Relaxed structures from a DFT study of interstitial H near the interface of SiO2 on GaN(1-100)

They can include metastable forms and reference structures, such as a clean host or a free molecule. Learned potentials proposed many of the starting structures, and made any amorphous part.

A periodic cell (Ga80H5N80O70Si35, charge -1), relaxed in r2SCAN:
270
Lattice="12.7344 0 0 0 10.3688 0 -0.7418 0.9081 25.2844" pbc="T T T"
N 10.882 4.683 0.415
Ga 10.906 2.713 0.58
N 4.564 4.856 0.617
Ga 10.934 7.926 0.639
Ga 1.391 8.048 0.6
N 1.462 10.039 0.599
Ga 1.402 2.799 0.683
N 7.699 4.614 0.687
N 1.391 4.753 0.664
Ga 7.738 8.024 0.685
N 10.848 9.879 0.654
Ga 4.59 2.897 0.794
Ga 4.549 8.075 0.81
N 4.62 10.028 0.825
Ga 7.731 2.706 0.939
N 7.696 9.996 0.896
Ga 12.518 0.236 1.494
Ga 9.329 5.361 1.534
Ga 12.473 5.423 1.461
N 12.511 2.187 1.571
Ga 6.164 5.436 1.642
Ga 2.963 5.49 1.59
N 9.339 7.31 1.619
N 12.548 7.375 1.586
Ga 9.346 0.211 1.72
Ga 2.983 0.292 1.689
N 2.982 2.244 1.68
N 9.404 2.155 1.718
N 2.918 7.431 1.675
N 6.161 7.381 1.682
Ga 6.147 0.277 1.833
N 6.109 2.216 1.826
N 12.507 4.791 3.343
Ga 12.513 2.828 3.41
N 2.974 4.82 3.43
N 9.348 4.779 3.41
Ga 12.533 8.011 3.42
N 12.531 9.976 3.374
Ga 9.376 2.827 3.513
Ga 2.97 2.864 3.5
N 6.154 4.812 3.485
Ga 2.942 8.035 3.503
Ga 6.163 8.009 3.521
Ga 9.354 7.974 3.459
N 9.353 9.933 3.523
N 2.97 9.992 3.498
Ga 6.153 2.863 3.6
N 6.152 9.958 3.606
Ga 1.353 5.438 4.336
Ga 10.947 5.425 4.34
Ga 10.966 0.229 4.379
Ga 1.355 0.258 4.371
N 1.36 2.215 4.374
N 7.779 2.196 4.44
N 10.964 2.186 4.406
Ga 7.772 5.43 4.385
Ga 4.551 5.454 4.396
N 1.357 7.389 4.412
N 4.544 7.399 4.422
N 7.767 7.375 4.418
N 10.959 7.375 4.385
Ga 7.774 0.236 4.452
Ga 4.545 0.258 4.457
N 4.543 2.213 4.452
Ga 1.371 2.847 6.215
Ga 10.947 2.839 6.234
N 1.371 4.803 6.186
N 4.57 4.808 6.231
N 7.77 4.795 6.225
N 10.943 4.795 6.192
Ga 10.962 8.018 6.232
N 1.376 9.985 6.211
N 10.959 9.972 6.22
Ga 7.775 2.841 6.267
Ga 4.564 2.854 6.269
Ga 1.376 8.029 6.251
Ga 4.555 8.03 6.267
Ga 7.766 8.02 6.259
N 4.555 9.98 6.272
N 7.767 9.971 6.274
N -0.207 2.203 7.148
N 2.962 2.207 7.134
Ga -0.21 5.438 7.145
Ga 2.961 5.446 7.132
N 6.173 2.207 7.161
N 9.364 2.202 7.176
Ga 6.176 5.439 7.151
Ga 9.364 5.431 7.153
N -0.194 7.39 7.201
N 2.96 7.398 7.197
N 6.157 7.39 7.168
N 9.373 7.383 7.155
Ga -0.199 10.617 7.16
Ga 2.956 10.622 7.163
Ga 6.16 10.618 7.166
Ga 9.372 10.615 7.161
Ga -0.211 2.848 8.979
Ga 9.354 2.844 9.022
Ga 2.981 2.851 8.959
Ga 6.184 2.852 8.996
N -0.21 4.807 8.984
N 2.972 4.809 8.959
N 6.187 4.805 8.987
N 9.364 4.795 8.99
Ga 6.156 8.027 9.014
Ga 9.382 8.027 8.993
N -0.194 9.979 8.989
N 2.969 9.984 8.989
N 6.159 9.977 8.985
N 9.366 9.982 8.989
Ga -0.171 8.031 9.061
Ga 2.967 8.04 9.06
N 1.393 2.191 9.834
N 4.582 2.198 9.862
N 10.945 2.211 9.926
Ga 7.785 5.415 9.946
Ga 1.386 5.476 9.895
Ga 4.575 5.453 9.874
N 7.777 7.369 9.864
Ga 1.391 10.597 9.943
Ga 4.564 10.606 9.913
Ga 7.753 10.634 9.885
Ga 10.959 10.621 9.92
N 7.756 2.221 9.955
Ga 10.938 5.426 9.955
N 4.561 7.404 9.98
N 10.963 7.382 9.953
N 1.411 7.419 10.073
Ga 1.414 2.895 11.611
Ga 4.578 2.858 11.67
N 4.584 4.816 11.671
N 1.39 4.856 11.694
Ga 7.795 8.038 11.658
N 4.546 9.971 11.729
N 7.742 9.986 11.679
N 10.966 9.969 11.733
Ga 7.737 2.844 11.832
Ga 10.963 2.86 11.773
N 7.805 4.784 11.799
N 10.917 4.808 11.796
Ga 10.97 8.018 11.787
N 1.397 9.954 11.763
Ga 4.587 8.037 11.856
Ga 1.42 8.037 12.027
N -0.115 2.186 12.541
N 2.973 2.245 12.512
N 9.363 2.161 12.644
Ga 3.002 5.432 12.644
N 6.263 7.343 12.613
Ga 9.347 10.6 12.612
N 6.11 2.147 12.727
Ga -0.194 5.392 12.725
Ga 6.167 5.386 12.659
N 9.337 7.415 12.66
Ga -0.191 10.589 12.719
Ga 2.973 10.636 12.724
Ga 6.153 10.555 12.673
Ga 9.362 5.421 12.857
N -0.228 7.336 12.902
N 3.111 7.38 13.111
H 9.436 2.431 13.632
O 2.931 4.473 14.145
Si 0.024 2.8 14.196
Si 2.904 2.886 14.161
O -0.133 4.394 14.224
O 6.002 4.415 14.183
O 6.099 9.542 14.192
O 9.166 9.771 14.191
H 2.902 10.301 14.2
Si 5.778 2.842 14.343
Si 6.384 7.971 14.265
Si 9.232 8.177 14.269
O -0.199 9.611 14.261
Si 12.169 8.078 14.527
O 9.433 4.969 14.609
O 11.562 1.978 14.83
O 1.501 2.349 14.759
O 4.283 2.364 14.817
O 5.221 7.08 14.949
Si 3.64 7.477 14.904
O 7.839 7.603 14.898
O 10.622 7.75 14.945
O 6.701 2.159 15.44
O 3.684 8.918 15.681
O 0.185 7.377 15.763
O 2.873 6.441 15.872
Si 9.408 4.464 16.167
O 10.179 3.098 16.381
H -0.006 1.067 16.51
Si 11.502 1.945 16.53
O 7.872 4.132 16.608
Si 7.201 2.707 16.886
O 10.576 0.765 17.224
O 9.803 5.614 17.266
Si 3.86 9.2 17.288
O 7.999 1.423 17.388
Si 0.095 7.571 17.391
Si 2.788 6.425 17.507
O -0.465 3.033 17.563
O 0.393 9.138 17.596
O 2.764 10.347 17.604
O 6.099 3.008 18.028
O 1.243 6.569 17.953
O 3.588 7.752 17.984
O 5.256 9.654 18
Si 9.331 1.047 18.173
O 3.449 5.126 18.208
O 11.477 7.266 18.195
Si 1.385 10.087 18.426
Si 10.137 6.451 18.593
Si 0.296 2.621 18.897
O 0.745 1.066 18.979
O 1.579 3.55 19.048
O 8.936 7.47 19.025
O 9.023 10.061 18.956
O 9.62 2.271 19.208
Si 3.043 4.036 19.356
Si 5.648 2.566 19.506
O 4.049 2.781 19.457
Si 5.631 9.85 19.594
O 1.82 9.166 19.675
O 6.018 1.034 19.839
Si 8.549 8.824 19.826
O 10.415 5.588 19.967
O 6.923 8.94 20.022
O 12.075 2.887 20.175
Si 10.589 2.365 20.492
O 4.322 9.553 20.535
O 6.328 3.456 20.7
O 3.063 4.687 20.832
O 3.22 7.251 20.849
Si 2.887 8.82 20.805
O 10.711 0.858 21.039
O 8.104 5.38 21.15
O 5.416 5.864 21.209
O 9.407 8.921 21.237
Si 9.697 5.054 21.319
O 9.916 3.456 21.487
Si 6.628 4.82 21.508
Si 3.812 5.927 21.497
O 12.044 8.969 21.777
Si 10.647 9.821 21.812
O 2.051 9.152 22.147
O 10.311 5.71 22.714
Si 0.567 9.291 22.781
O 6.641 4.692 23.141
O 3.441 5.858 23.09
O 0.291 10.878 23.12
O 10.5 10.312 23.355
O 2.624 0.9 23.841
O 8.21 11.054 23.817
O 8.254 6.599 23.947
O 5.427 11.092 23.886
Si 9.86 6.435 24.095
O 5.617 6.84 24.13
Si 6.874 5.853 24.233
O 0.541 8.433 24.154
Si 9.754 1.003 24.28
Si 1.086 1.294 24.253
O 10.129 2.563 24.358
O 0.787 2.859 24.365
Si 4.023 6.656 24.353
O 10.448 7.882 24.377
Si 6.863 1.188 24.536
Si 4.025 1.315 24.495
O 4.072 2.911 24.538
O 3.473 8.139 24.521
H 7.05 8.738 24.462
O 6.965 2.762 24.653
H 0.682 5.999 24.981

A periodic cell (Ga80H5N80O70Si35, charge +1), relaxed in r2SCAN:
270
Lattice="12.7344 0 0 0 10.3688 0 -0.7418 0.9081 25.2844" pbc="T T T"
N 10.884 4.682 0.418
Ga 10.905 2.71 0.592
N 4.564 4.829 0.626
Ga 10.932 7.918 0.649
Ga 1.393 8.033 0.608
N 1.463 10.023 0.605
Ga 1.403 2.784 0.693
N 7.7 4.598 0.691
N 1.392 4.736 0.674
Ga 7.735 8.004 0.694
N 10.85 9.873 0.656
Ga 4.591 2.872 0.806
Ga 4.549 8.049 0.806
N 4.622 10.003 0.833
Ga 7.731 2.687 0.948
N 7.698 9.973 0.906
Ga 12.521 0.224 1.5
Ga 9.329 5.347 1.541
Ga 12.477 5.41 1.469
N 12.51 2.174 1.581
Ga 6.162 5.414 1.649
Ga 2.964 5.469 1.597
N 9.34 7.296 1.628
N 12.548 7.362 1.591
Ga 9.346 0.196 1.728
Ga 2.986 0.27 1.697
N 9.405 2.141 1.73
N 2.982 2.221 1.692
N 2.919 7.411 1.679
N 6.158 7.357 1.69
Ga 6.149 0.254 1.842
N 6.111 2.193 1.839
Ga 12.513 2.811 3.417
N 2.973 4.799 3.441
N 9.349 4.762 3.421
N 12.507 4.774 3.354
Ga 12.534 7.994 3.425
N 12.532 9.959 3.384
Ga 2.971 2.843 3.508
Ga 9.377 2.809 3.522
N 6.155 4.79 3.497
Ga 2.944 8.014 3.506
Ga 6.162 7.987 3.525
Ga 9.354 7.957 3.465
N 9.355 9.915 3.535
N 2.971 9.971 3.51
Ga 6.153 2.841 3.61
N 6.154 9.937 3.62
Ga 1.354 5.418 4.341
Ga 10.949 5.408 4.344
Ga 1.357 0.239 4.375
Ga 10.968 0.211 4.384
N 1.36 2.195 4.389
N 10.966 2.168 4.421
Ga 4.55 5.433 4.402
Ga 7.772 5.411 4.389
N 1.358 7.369 4.422
N 4.543 7.378 4.434
N 7.767 7.355 4.429
N 10.96 7.357 4.396
Ga 4.546 0.237 4.463
Ga 7.775 0.217 4.458
N 4.542 2.191 4.468
N 7.78 2.176 4.457
Ga 1.371 2.827 6.222
Ga 10.951 2.821 6.24
N 1.37 4.783 6.202
N 4.566 4.787 6.247
N 7.771 4.777 6.239
N 10.946 4.777 6.207
Ga 10.964 7.999 6.234
N 1.377 9.964 6.225
N 10.96 9.953 6.236
Ga 4.561 2.834 6.277
Ga 7.777 2.823 6.274
Ga 1.378 8.009 6.253
Ga 4.553 8.01 6.27
Ga 7.767 8.002 6.26
N 4.557 9.96 6.289
N 7.769 9.953 6.291
Ga 2.958 5.425 7.14
Ga 6.173 5.421 7.148
N -0.206 2.184 7.171
N 2.959 2.188 7.157
N 6.173 2.188 7.177
N 9.368 2.185 7.198
Ga -0.209 5.418 7.15
Ga 9.367 5.414 7.151
N -0.192 7.37 7.216
N 2.96 7.378 7.213
N 6.157 7.372 7.179
N 9.375 7.366 7.169
Ga -0.196 10.598 7.161
Ga 2.957 10.603 7.167
Ga 6.162 10.6 7.17
Ga 9.374 10.598 7.162
Ga -0.205 2.831 8.989
Ga 2.975 2.833 8.971
Ga 6.179 2.837 8.996
Ga 9.361 2.831 9.027
N -0.21 4.787 9.007
N 2.964 4.79 8.983
N 6.182 4.79 8.996
N 9.368 4.781 9.007
Ga 6.153 8.013 9.008
Ga 9.385 8.013 8.989
N -0.189 9.958 9.006
N 2.97 9.965 9.005
N 6.164 9.963 9.009
N 9.37 9.969 9.011
Ga -0.165 8.009 9.059
Ga 2.968 8.02 9.06
N 1.388 2.172 9.876
N 4.581 2.184 9.88
Ga 1.382 5.449 9.917
Ga 4.57 5.439 9.874
Ga 7.778 5.406 9.923
N 7.779 7.362 9.876
Ga 1.396 10.578 9.945
Ga 4.561 10.594 9.915
Ga 7.755 10.623 9.883
Ga 10.97 10.61 9.909
N 7.76 2.206 9.969
N 10.95 2.198 9.967
Ga 10.942 5.409 9.956
N 4.563 7.389 9.994
N 10.965 7.364 9.971
N 1.413 7.394 10.094
Ga 1.413 2.868 11.646
Ga 7.775 8.036 11.647
Ga 4.572 2.853 11.671
N 1.375 4.829 11.736
N 4.58 4.809 11.684
N 4.549 9.962 11.745
N 7.753 9.983 11.721
Ga 7.728 2.846 11.812
Ga 10.982 2.852 11.795
N 7.793 4.786 11.79
N 10.916 4.799 11.83
Ga 4.582 8.025 11.85
Ga 10.993 8.004 11.778
N 1.405 9.927 11.778
N 10.972 9.956 11.751
Ga 1.436 8.004 12.016
N 2.98 2.231 12.547
Ga 9.358 10.618 12.528
N -0.12 2.148 12.633
N 6.269 7.352 12.634
N 6.12 2.154 12.731
N 9.361 2.161 12.676
Ga 3.003 5.415 12.658
Ga 6.157 5.391 12.655
N 9.337 7.447 12.669
Ga -0.163 10.55 12.714
Ga 2.979 10.619 12.74
Ga 6.134 10.569 12.676
Ga -0.192 5.357 12.771
Ga 9.335 5.425 12.795
N -0.23 7.313 12.925
N 3.114 7.366 13.12
H 9.376 2.438 13.661
Si 2.946 2.877 14.189
O 6.021 4.433 14.189
O 2.93 4.462 14.168
O 6.145 9.577 14.213
H 2.887 10.293 14.217
Si 0.089 2.757 14.269
Si 5.807 2.859 14.336
O -0.214 4.328 14.283
Si 6.366 7.997 14.273
Si 9.247 8.035 14.292
O -0.261 9.606 14.291
O 9.264 9.768 14.266
Si 12.195 8.049 14.531
O 9.253 5.25 14.614
O 1.56 2.337 14.835
O 4.33 2.365 14.841
Si 3.636 7.472 14.905
O 7.827 7.672 14.945
O 5.224 7.097 14.965
O 10.636 7.766 15.009
H 9.777 10.159 14.997
O 11.764 1.837 15.06
O 6.77 2.211 15.432
O 3.677 8.917 15.679
O 0.201 7.326 15.755
O 2.881 6.43 15.873
Si 9.222 4.717 16.14
O 10.078 3.35 16.179
Si 11.176 2.244 16.501
O 7.769 4.246 16.661
Si 7.141 2.785 16.906
O 10.493 0.889 17.07
O 9.745 5.733 17.273
Si 3.897 9.18 17.285
O 8.011 1.547 17.422
O -0.412 2.845 17.437
Si 0.132 7.548 17.383
Si 2.821 6.409 17.509
O 0.44 9.128 17.526
O 2.806 10.326 17.641
O 6.011 3.018 18.017
O 1.27 6.551 17.957
O 3.619 7.736 17.981
O 5.302 9.63 17.973
Si 9.316 1.082 18.188
O 3.483 5.111 18.202
O 11.505 7.277 18.189
Si 1.431 10.008 18.439
Si 10.149 6.513 18.63
Si 0.348 2.546 18.834
O 0.71 0.984 18.904
O 1.635 3.463 18.853
O 9.062 10.067 18.897
O 8.955 7.524 19.049
O 9.746 2.306 19.146
Si 3.035 4.032 19.344
Si 5.645 2.567 19.528
O 4.053 2.804 19.558
Si 5.634 9.85 19.577
O 1.813 9.081 19.68
O 6.028 1.031 19.795
Si 8.562 8.872 19.846
O 10.423 5.607 19.96
O 6.944 8.977 20.02
O 12.139 2.922 20.079
Si 10.671 2.392 20.481
O 4.311 9.564 20.49
O 6.419 3.404 20.688
O 2.908 4.721 20.794
Si 2.905 8.797 20.822
O 3.284 7.247 20.879
O 10.79 0.879 20.989
O 8.111 5.366 21.134
O 5.365 5.726 21.19
O 9.426 9.002 21.229
Si 9.707 5.072 21.326
O 9.983 3.474 21.454
Si 6.644 4.775 21.517
Si 3.771 5.872 21.51
O 12.062 8.978 21.771
Si 10.691 9.861 21.816
O 2.065 9.157 22.145
O 10.314 5.726 22.711
Si 0.583 9.289 22.791
O 6.678 4.661 23.14
O 3.414 5.804 23.099
O 0.307 10.876 23.115
O 10.522 10.367 23.335
O 8.213 11.031 23.826
O 2.628 0.884 23.851
O 8.252 6.586 23.944
O 5.43 11.069 23.891
Si 9.858 6.441 24.105
O 5.606 6.789 24.102
Si 6.879 5.829 24.238
O 0.548 8.426 24.154
Si 9.749 1.01 24.293
Si 1.093 1.284 24.265
O 10.11 2.574 24.362
O 0.788 2.848 24.373
Si 4.014 6.614 24.356
O 10.434 7.897 24.37
Si 6.864 1.165 24.547
Si 4.031 1.295 24.506
O 4.08 2.892 24.548
O 3.472 8.101 24.521
H 7.028 8.704 24.472
O 6.965 2.739 24.664
H 0.684 5.978 24.99

A periodic cell (Ga80H5N80O70Si35, charge +1), relaxed in r2SCAN:
270
Lattice="12.7344 0 0 0 10.3688 0 -0.7418 0.9081 25.2844" pbc="T T T"
N 10.888 4.681 0.413
Ga 10.906 2.709 0.594
N 4.571 4.825 0.636
Ga 10.934 7.916 0.646
Ga 1.394 8.035 0.609
N 1.461 10.027 0.604
Ga 1.405 2.786 0.699
N 7.705 4.598 0.69
N 1.396 4.738 0.676
Ga 7.735 8 0.696
N 10.848 9.874 0.658
Ga 4.593 2.868 0.812
Ga 4.55 8.044 0.802
N 4.622 10 0.83
N 7.697 9.969 0.905
Ga 7.731 2.686 0.952
Ga 12.52 0.226 1.506
Ga 9.333 5.347 1.545
Ga 12.481 5.411 1.473
N 12.51 2.175 1.58
Ga 2.967 5.47 1.604
N 9.343 7.296 1.624
N 12.549 7.364 1.586
Ga 9.344 0.196 1.734
Ga 2.987 0.269 1.7
N 9.406 2.141 1.728
N 2.983 2.22 1.693
Ga 6.167 5.413 1.658
N 2.92 7.412 1.676
N 6.158 7.355 1.689
Ga 6.148 0.251 1.844
N 6.113 2.191 1.841
Ga 12.514 2.813 3.421
N 2.975 4.8 3.443
N 9.351 4.762 3.42
N 12.508 4.775 3.353
Ga 12.535 7.995 3.426
N 12.533 9.96 3.383
Ga 2.971 2.844 3.512
Ga 9.378 2.81 3.525
N 6.157 4.79 3.499
Ga 2.946 8.015 3.507
Ga 6.162 7.987 3.528
Ga 9.355 7.958 3.466
N 9.355 9.916 3.535
N 2.971 9.971 3.509
Ga 6.154 2.84 3.614
N 6.154 9.936 3.619
Ga 1.355 5.419 4.345
Ga 10.95 5.409 4.348
Ga 1.357 0.24 4.379
Ga 10.968 0.212 4.387
N 1.36 2.196 4.388
N 10.966 2.17 4.419
Ga 4.551 5.433 4.406
Ga 7.774 5.412 4.393
N 1.359 7.371 4.419
N 4.544 7.378 4.433
N 7.768 7.356 4.426
N 10.961 7.359 4.393
Ga 4.546 0.238 4.466
Ga 7.775 0.217 4.462
N 4.542 2.192 4.468
N 7.782 2.176 4.456
Ga 1.37 2.829 6.225
Ga 10.951 2.822 6.242
N 1.371 4.784 6.202
N 4.566 4.789 6.247
N 7.772 4.779 6.239
N 10.947 4.779 6.206
Ga 10.964 8.001 6.236
N 1.377 9.967 6.224
N 10.96 9.955 6.234
Ga 4.562 2.835 6.28
Ga 7.777 2.824 6.277
Ga 1.378 8.011 6.255
Ga 4.554 8.011 6.272
Ga 7.768 8.003 6.262
N 4.556 9.961 6.288
N 7.769 9.954 6.289
Ga 2.958 5.427 7.143
N -0.206 2.186 7.17
N 2.959 2.19 7.156
N 6.173 2.19 7.175
N 9.368 2.187 7.195
Ga -0.209 5.421 7.153
Ga 6.174 5.423 7.152
Ga 9.368 5.416 7.155
N -0.191 7.373 7.214
N 2.96 7.379 7.212
N 6.158 7.374 7.178
N 9.375 7.368 7.166
Ga -0.197 10.599 7.166
Ga 2.957 10.604 7.169
Ga 6.162 10.602 7.173
Ga 9.374 10.6 7.166
Ga -0.209 2.833 8.991
Ga 2.975 2.835 8.972
Ga 6.181 2.839 8.997
Ga 9.36 2.834 9.027
N -0.21 4.79 9.006
N 2.965 4.792 8.983
N 6.182 4.792 8.996
N 9.368 4.784 9.006
Ga 6.157 8.017 9.011
Ga 9.384 8.017 8.991
N -0.193 9.963 9.007
N 2.969 9.967 9.005
N 6.164 9.966 9.006
N 9.369 9.972 9.007
Ga -0.168 8.014 9.062
Ga 2.969 8.022 9.062
N 1.386 2.174 9.874
N 4.581 2.185 9.878
Ga 4.571 5.441 9.876
Ga 7.779 5.411 9.928
Ga 1.382 5.452 9.917
N 7.779 7.365 9.875
Ga 1.393 10.578 9.945
Ga 4.564 10.594 9.916
Ga 7.759 10.626 9.893
Ga 10.96 10.612 9.922
N 7.758 2.212 9.963
N 10.949 2.203 9.963
Ga 10.941 5.413 9.959
N 4.564 7.391 9.993
N 10.965 7.367 9.966
N 1.413 7.396 10.092
Ga 1.41 2.87 11.641
Ga 4.575 2.852 11.669
N 1.373 4.831 11.737
N 4.58 4.809 11.685
Ga 7.788 8.047 11.652
N 4.549 9.964 11.744
N 7.753 9.991 11.711
N 10.965 9.964 11.749
Ga 7.738 2.846 11.81
Ga 10.963 2.854 11.792
N 7.797 4.789 11.792
N 10.914 4.804 11.831
Ga 10.976 8.016 11.777
N 1.405 9.931 11.778
Ga 4.592 8.028 11.85
Ga 1.433 8.009 12.015
N 2.978 2.232 12.544
N -0.128 2.148 12.631
N 6.272 7.353 12.632
Ga 9.35 10.595 12.629
N 6.122 2.152 12.732
N 9.358 2.161 12.669
Ga 3.004 5.416 12.657
Ga 6.163 5.395 12.653
N 9.34 7.454 12.674
Ga -0.178 10.54 12.707
Ga 2.981 10.617 12.735
Ga 6.148 10.559 12.673
Ga -0.199 5.371 12.763
Ga 9.334 5.463 12.799
N -0.226 7.324 12.92
N 3.121 7.367 13.119
H 9.363 2.466 13.645
Si 0.099 2.772 14.242
Si 2.945 2.874 14.183
O 6.017 4.433 14.191
O 2.922 4.46 14.167
O 6.125 9.571 14.214
H 2.888 10.302 14.215
Si 5.802 2.859 14.325
O -0.207 4.34 14.285
Si 6.391 7.995 14.274
Si 9.252 8.193 14.281
O -0.244 9.616 14.302
O 9.277 9.813 14.281
Si 12.174 8.059 14.522
O 9.273 5.095 14.595
O 1.553 2.337 14.835
O 4.327 2.365 14.843
Si 3.649 7.474 14.892
O 7.853 7.661 14.925
O 5.236 7.104 14.973
O 10.628 7.737 14.981
O 11.749 1.894 15.075
O 6.757 2.225 15.447
O 3.669 8.915 15.682
O 0.198 7.356 15.757
O 2.886 6.432 15.861
Si 9.206 4.74 16.149
H 10.207 10.635 16.224
O 10.095 3.391 16.374
Si 11.225 2.321 16.507
O 7.758 4.268 16.687
Si 7.096 2.825 16.904
O 10.432 0.854 16.981
O 9.709 5.797 17.251
Si 3.905 9.164 17.281
Si 0.131 7.56 17.376
O 7.985 1.596 17.459
O -0.37 2.667 17.531
Si 2.828 6.407 17.491
O 0.408 9.15 17.564
O 2.806 10.296 17.675
O 1.278 6.568 17.944
O 5.973 3.04 18.023
O 3.652 7.715 17.977
O 5.309 9.632 17.967
Si 9.241 1.091 18.236
O 3.474 5.101 18.189
O 11.507 7.283 18.192
Si 1.451 9.953 18.491
Si 10.144 6.53 18.62
Si 0.415 2.469 18.937
O 1.673 3.414 18.862
O 9.058 10.058 18.891
O 0.78 0.917 19.072
O 9.91 2.27 19.065
O 8.952 7.533 19.063
Si 3.042 4.056 19.36
Si 5.661 2.584 19.547
Si 5.624 9.866 19.568
O 4.082 2.86 19.651
O 1.839 8.956 19.673
O 6.045 1.042 19.771
O 10.421 5.606 19.939
Si 8.546 8.863 19.869
O 6.934 8.991 20.027
O -0.535 2.904 20.157
Si 10.714 2.385 20.496
O 4.298 9.616 20.479
O 6.507 3.377 20.685
O 2.845 4.788 20.779
Si 2.928 8.798 20.845
O 10.757 0.873 20.996
O 3.393 7.285 20.978
O 8.113 5.391 21.125
O 5.351 5.639 21.191
O 9.414 9.008 21.238
Si 9.704 5.083 21.311
O 9.953 3.471 21.397
Si 6.668 4.753 21.525
Si 3.775 5.855 21.545
O 12.06 8.989 21.769
Si 10.684 9.856 21.836
O 2.059 9.201 22.132
O 10.314 5.713 22.701
Si 0.582 9.31 22.792
O 6.718 4.647 23.143
O 3.412 5.758 23.127
O 0.298 10.895 23.113
O 10.52 10.367 23.347
O 8.211 11.032 23.824
O 2.623 0.891 23.85
O 8.259 6.588 23.937
O 5.427 11.07 23.887
Si 9.864 6.435 24.104
O 5.606 6.765 24.081
O 0.555 8.441 24.147
Si 6.891 5.824 24.24
Si 9.742 1.014 24.303
Si 1.09 1.293 24.269
O 10.106 2.577 24.356
O 0.785 2.857 24.373
Si 4.019 6.597 24.366
O 10.44 7.894 24.36
Si 4.028 1.296 24.507
O 4.08 2.892 24.549
O 3.479 8.087 24.515
H 7.016 8.697 24.473
Si 6.86 1.162 24.55
O 6.961 2.735 24.668
H 0.69 5.977 24.992
